First-principles data

aqueous half-reaction [Cu(OH)2(H2O)3] + e⁻ ⇌ [Cu(OH)2]⁻ + 3 H2O by r2SCAN-D4/SMD//B3LYP-D4 with 12 explicit outer waters (remark: the method's mean absolute error on like measurements is 0.30 V) → standard redox potential (vs. SHE) -0.20 V
AlMe2(OiPr) adsorbed on bare C54-TiSi2(001), coverage 0.64 per nm², intact by rev-vdW-DF2 (remark: not checked against measurements; the thin slab distorts; counts from the monomer, though the vapour can be largely dimers; the surface is metastable, as it has a lower form; a bond of the surface opens) → adsorption energy (negative if bound) -2.41 eV
an adlayer of atomic Mo on Mo(111), 1.2 nm² cell by r2SCAN+rVV10//rev-vdW-DF2 (remark: not checked against measurements) → E_f per adsorbate at 0.8 nm⁻² (average, referenced to bulk Mo) 0.24 eV, E_f per adsorbate at 5.8 nm⁻² (average, referenced to bulk Mo) 0.00 eV, E_f per adsorbate at 17.5 nm⁻² (average, referenced to bulk Mo) 0.02 eV
a Si dangling bond (backed by two Si and one O) near the interface of Al2O3 on Si(001), 0.6 Å into the Si from interface 1, the upper (001) face of Si against Al2O3, total charge 0, reaction: Si• + HF → Si-F + H by r2SCAN + transition-state theory with a kT/h prefactor (remark: one path at one site in one model; a route with other bond changes is lower; the released atom ends up bonded, not free; not checked against measurements) → log10 kf (kf in s⁻¹, ZPE-corrected) at 125 °C -4.0, log10 kf (kf in s⁻¹, ZPE-corrected) at 400 °C 3.1, log10 kr (s⁻¹, ZPE-corrected, T = 125 °C) -8.4, log10 kr (s⁻¹, ZPE-corrected, T = 400 °C) 0.6